Calculated properties

According to HSE06 on r²SCAN+rVV10 geometries, a 3-layer stack of H-MoTe2 in AbA BcB AbA stacking (sites lettered from the bottom, anions in capitals) (remark: not checked against measurements) has a calculated band-gap energy of 1.43 eV.

At the rev-vdW-DF2 level, Cr(CO)₆ on a distorted clean cubic TaN(100) surface (adsorbed without dissociation, 0.65/nm²) (remark: the same calculation in r2SCAN+rVV10 missed its lab check; the thin slab distorts; the surface is metastable, as it has a lower form; at best metastable, as a reacted form is lower in r2SCAN+rVV10) shows a binding energy to the surface (negative if bound) of -2.32 eV.

According to HSE06 on r²SCAN geometries, an O atom (bonded to 4 In at 2.10 to 2.26 Å) in amorphous In-Zn-O with In:Zn = 5:1 (pristine structure from quench run 1) (remark: such values missed their lab check; a learned potential made the glass) has a C_Q(¹⁷O) of -2.77 MHz.

According to DFT (r2SCAN), an O atom (neighbours Zn at 1.97 Å (which has 4 O), In at 2.20 Å (5 O), In at 2.27 Å (7 O), In at 2.37 Å (6 O); 2.76 Å from the defect) at an O vacancy (charge +2; the missing O was bonded to 3 In; nearest metals In at 2.1 Å, In at 2.6 Å, In at 3.4 Å, In at 3.5 Å and In at 3.5 Å) in amorphous In-Zn-O with In:Zn = 2:1 (remark: such values missed their lab check; a learned potential made the glass) has a C_Q(¹⁷O) of -2.89 MHz and an asymmetry parameter of the nuclear quadrupole interaction of 0.32.

At the RPBE//rev-vdW-DF2 level, the decomposition of Al(CH₃CH(CH₂)CH₃)2F* to Al(CH₃CH(CH₂)CH₃)F* and CH₃CH(CH₂)CH₃* on the Al/Ni-terminated (110) surface of NiAl shows an activation barrier relative to the adsorbed reactant of 0.25 eV and an Ea,app (from the gas-phase reactant) of 0.08 eV.

At the transition-state theory on r²SCAN+rVV10 level, MoOCl4 adsorbed on a full inhibitor layer of butanal (bound by butanal → C4H7O* + ½ H2; 5.9 per nm²) on clean Mo(110) (cell footprint 1.54 nm², gas pressure set to 10 Pa) (remark: not checked against measurements; each molecule is taken to wait as the bound ion; the adsorbed precursor is ionized, so this holds only at about one per cell; with estimated vibrations) shows a log₁₀ of the equilibrium fractional surface coverage of the undissociated molecule at 400 °C, reactions excluded of 0.0.

At the RPBE on rescaled r²SCAN geometries level, a freestanding 0.7 nm (101̄0) film of Ru (space group P6₃/mmc, no. 194) (6-layer slab, Ru-terminated on both sides with an as-cut outer interlayer spacing of 0.78 Å, ordered O adlayer on the top surface at 8.7 atoms/nm², transport along [0001] at 300 K) (remark: not checked against measurements; functionals differ widely on its moments) shows a width-normalized ballistic conductance of 6.61 G₀/nm, an area-specific ballistic conductance G_bal/A of 0.720 ×10¹⁵ S/m², a ballistic conductance per area normalized to the bulk value of 0.437, a (σ/τ)/(σ/τ)_bulk at equal constant τ of 0.144, a G↑/(G↑ + G↓) in the ballistic limit (↑ = majority spin) of 57 % and a ballistic conductance normalised by that of the bare film for the same transport direction of 0.541.

At the r²SCAN ΔSCF on r²SCAN+rVV10 geometries level, an F atom (bonded to B, and to Ru of the surface; one of 2 alike) of intact adsorbed BF3 on clean RuAl(110) (adsorbate coverage of 1.00 per nm²) (remark: its lab check passed, but had no case like this) shows a F 1s core-level binding energy (CLBE, Fermi-level reference, aligned to one measured peak) of 685.79 eV.